DFT results

SiF3CH3(a) → CH3(a) + SiF3(a) on the iridium (111) surface by harmonic transition-state theory on RPBE//rev-vdW-DF2 (remark: a much lower path may exist; DFT didn't follow the whole path; the reactant is unbound in this method, so this means little) → decadic logarithm of the forward rate coefficient in s⁻¹ at 200 °C -6.5, decadic logarithm of the forward rate coefficient in s⁻¹ at 300 °C -3.4, decadic logarithm of the forward rate coefficient in s⁻¹ at 400 °C -1.2
bond scission of adsorbed AlHCl that gives AlH* and Cl* on rhodium (111) by harmonic transition-state theory on RPBE//rev-vdW-DF2 (remark: a bond is so stretched that an adsorbate may be little more than its pieces; the barrier may be far too high, as the path may not begin at the reactant's lowest pose) → decadic logarithm of the forward rate coefficient in s⁻¹ at 200 °C -0.5, decadic logarithm of the forward rate coefficient in s⁻¹ at 300 °C 1.7, decadic logarithm of the forward rate coefficient in s⁻¹ at 400 °C 3.3
MoO2Br2 + SiI3 → MoO2Br + SiBrI3 reaction with all species adsorbed on Si-terminated Mo3Si(110) by harmonic transition-state theory on optB88-vdW//rev-vdW-DF2 (remark: the same calculation in rev-vdW-DF2 missed its lab check on barriers; a much lower path may exist; only an estimate, as no saddle converged) → log10 of the forward rate constant in site⁻¹ s⁻¹ at 200 °C and unit coverages 0.3, log10 of the forward rate constant in site⁻¹ s⁻¹ at 300 °C and unit coverages 2.5, log10 of the forward rate constant in site⁻¹ s⁻¹ at 400 °C and unit coverages 4.0, log10 of the reverse reaction rate per site in s⁻¹ at unit coverages and 300 °C 6.0
the reaction CH3CHCH2* → CH3CHCH* + H* on Al-terminated Al3Ti(110) by harmonic transition-state theory on rev-vdW-DF2 (remark: this method missed its lab check on barriers) → decadic logarithm of the forward rate coefficient in s⁻¹ at 200 °C 5.6, decadic logarithm of the forward rate coefficient in s⁻¹ at 300 °C 7.0, decadic logarithm of the forward rate coefficient in s⁻¹ at 400 °C 7.9, log10 of the reverse reaction rate per site in s⁻¹ at unit coverages and 300 °C 6.2, log10 of the probability of reaction per surface impingement from the gas at 300 °C -7.2
CH2OH_ad → HCHO_ad + H_ad on TiSi2(021) (C49 phase, Si termination, axes b > c > a) by harmonic transition-state theory on r2SCAN+rVV10//rev-vdW-DF2 (remark: the same calculation in rev-vdW-DF2 missed its lab check on barriers) → decadic logarithm of the forward rate coefficient in s⁻¹ at 200 °C 6.6, decadic logarithm of the forward rate coefficient in s⁻¹ at 300 °C 7.7, decadic logarithm of the forward rate coefficient in s⁻¹ at 400 °C 8.5
Zn(N(CH3)2) dissociation to Zn + N(CH3)2 (all species adsorbed on W(110)) by harmonic transition-state theory on r2SCAN+rVV10//rev-vdW-DF2 (remark: the same calculation in rev-vdW-DF2 missed its lab check on barriers) → decadic logarithm of the forward rate coefficient in s⁻¹ at 200 °C 11.6, decadic logarithm of the forward rate coefficient in s⁻¹ at 300 °C 11.8, decadic logarithm of the forward rate coefficient in s⁻¹ at 400 °C 12.0, log10 of the reverse reaction rate per site in s⁻¹ at unit coverages and 300 °C 7.2
the reaction Al(CH3CH(CH2)CH3)Cl* → Al(CH3CH(CH2)CH3)* + Cl* on Al-terminated θ-CuAl2(001) by harmonic transition-state theory on rev-vdW-DF2 (remark: this method missed its lab check on barriers) → decadic logarithm of the forward rate coefficient in s⁻¹ at 200 °C 8.5, decadic logarithm of the forward rate coefficient in s⁻¹ at 300 °C 9.3, decadic logarithm of the forward rate coefficient in s⁻¹ at 400 °C 9.8, log10 of the reverse reaction rate per site in s⁻¹ at unit coverages and 300 °C 10.9
RuO4* → RuO3* + O* on Ru(10-15) precovered with 8.9 O/nm², A = 1.35 nm² by harmonic transition-state theory on rev-vdW-DF2 (remark: this method missed its lab check on clean surfaces' barriers; the layer rearranges into a higher form than its reference, and a lower one may exist; the barrier may be too high, as the path starts above the reactants' lowest state; the search may have missed a lower arrangement of the layer; the saddle is mainly another motion than the bond's breaking; may be too fast, as any rise to the separated fragments isn't counted) → decadic logarithm of the forward rate coefficient in s⁻¹ at 200 °C 6.5, decadic logarithm of the forward rate coefficient in s⁻¹ at 300 °C 7.7, decadic logarithm of the forward rate coefficient in s⁻¹ at 400 °C 8.5
reaction Mo(acac)* → Mo* + acac* on Mo(111), acac: acetylacetonate by harmonic transition-state theory on rev-vdW-DF2 (remark: this method missed its lab check on barriers; the barrier may be too low, as DFT didn't follow the whole path; an earlier saddle may be higher; the saddle is mainly another motion than the bond's breaking) → decadic logarithm of the forward rate coefficient in s⁻¹ at 200 °C 3.4, decadic logarithm of the forward rate coefficient in s⁻¹ at 300 °C 5.1, decadic logarithm of the forward rate coefficient in s⁻¹ at 400 °C 6.3, log10 of the reverse reaction rate per site in s⁻¹ at unit coverages and 300 °C 4.2
reaction Al(dmap)(CH3)2* → Al(CH3)2* + dmap* on Al/Ni-terminated NiAl(110), dmap: 1-dimethylamino-2-propoxide by harmonic transition-state theory on RPBE//rev-vdW-DF2 (remark: DFT didn't follow the whole path; the reactant is unbound in this method, so this means little) → decadic logarithm of the forward rate coefficient in s⁻¹ at 200 °C 2.8, decadic logarithm of the forward rate coefficient in s⁻¹ at 300 °C 4.8, decadic logarithm of the forward rate coefficient in s⁻¹ at 400 °C 6.2
the reaction NiCp2* → Ni(cyclo[CCHCHCHCH])(Cp)* + H* on Ni/Si-terminated NiSi(111) precovered with 1.9 (Cp) per nm², 1.54 nm² cell by harmonic transition-state theory on optB88-vdW//rev-vdW-DF2 (remark: the same calculation in rev-vdW-DF2 missed its lab check on clean surfaces' barriers; may be too fast, as any rise to the separated fragments isn't counted) → decadic logarithm of the forward rate coefficient in s⁻¹ at 200 °C 4.2, decadic logarithm of the forward rate coefficient in s⁻¹ at 300 °C 5.9, decadic logarithm of the forward rate coefficient in s⁻¹ at 400 °C 7.1
the reaction acac* → CH3CCHC(CH3)O* + O* on Al/Sc-terminated Al3Sc(111), acac: acetylacetonate by harmonic transition-state theory on r2SCAN+rVV10//rev-vdW-DF2 (remark: the same calculation in rev-vdW-DF2 missed its lab check on barriers) → decadic logarithm of the forward rate coefficient in s⁻¹ at 200 °C 9.8, decadic logarithm of the forward rate coefficient in s⁻¹ at 300 °C 10.2, decadic logarithm of the forward rate coefficient in s⁻¹ at 400 °C 10.5, log10 of the reverse reaction rate per site in s⁻¹ at unit coverages and 300 °C -5.3